Simulation summary

PET-OMat-S (machine-learned potential) gives a neutral Cd vacancy in Pb2CdSnTe4 [P4mm] (32-atom cell, from the pure elements) a formation energy of 0.97 eV.
HISS predicts that a (110)-oriented surface of Fe5GaAl4 [P4/mmm, No. 123] (8.1-Å-thick slab) has a theoretical band gap of 0.00 eV.
HSE06 gives a (001)-oriented surface of Ta4In [I4/m, No. 87] (3.5-Å-thick slab) a work function of 3.37 eV.
PET-OMat-S (machine-learned potential) gives Bi6Sb4SeS [C2/m, No. 12] an elastic Debye temperature of 148.7 K.